DFT results

Formula, Space group, Case, Theory, Result
beta-Ga2O3, C2/m, "Al on Ga's site next to Ca on Ga's site, charge 0, spin 1/2, on the Ga site with 6 O at a mean 2.00 Å and the Ga site with 6 O at a mean 2.00 Å, about C1 symmetry, nucleus: Ga with 4 O at 1.81 to 1.92 Å, 1.92 Å from the atom with the most spin", HSE06 hybrid DFT, ⁶⁹Ga quadrupolar coupling constant CQ 39.7 MHz; EFG asymmetry parameter η 0.26; integrated spin magnetization in the atom's Voronoi volume -0.005 electrons; Ns↑ − Ns↓ in the atom's PAW sphere -0.004 electrons; atomic p spin population ρp (PAW sphere) -0.009 electrons; d-orbital spin population in the atom's PAW sphere 0.005 electrons
GaN (gallium mononitride), -, "Mn–P complex (Mn_{Ga}–P_{N}), charge 0, spin 2, about C3v symmetry, nucleus: Ga with 4 N at 1.94 to 2.01 Å, 4.65 Å from the atom with the most spin", DD-PBE0 on HSE06 geometries, ⁶⁹Ga quadrupolar coupling constant CQ 12.3 MHz; integrated spin magnetization in the atom's Voronoi volume 0.001 electrons